r2SCAN meta-GGA predicts that a free-standing (111) nanofilm (thickness 1.12 nm) of ruthenium aluminide (space group Pm-3m, No. 221) (13-atomic-layer slab, Al termination on both surfaces, ordered F overlayer adsorbed on the upper one at a coverage of 6.5 atoms/nm²) (remark: this method missed its lab check on elements' work functions) has a work function Φ averaged over both faces of 5.04 eV.